DFT results

Compound & Symmetry & Theory & Formation energy [eV per atom] \\
\hline
Ni3Co4Pt & No. 25 & hybrid DFT (HSE06) & -0.18 \\
AlSr3O4F & No. 140 & DFT (PBEsol) & -3.11 \\
ZnPd2Co & No. 99 & DFT (r2SCAN) & -0.14 \\
AgNi & No. 51 & DFT (r2SCAN) & 0.32 \\